- 6H-BaTcO3: r2SCAN cell volume per atom 13.6 Å³/atom
- Zn2GaO2N (Cmc21): HSE06 cell volume per atom 11.8 Å³/atom
- orthorhombic PbBi3S6 (Cmc2_1): r2SCAN+rVV10 cell volume per atom 25.7 Å³/atom
- trigonal Ni15Si24Bi (P3m1): r2SCAN cell volume per atom 13.4 Å³/atom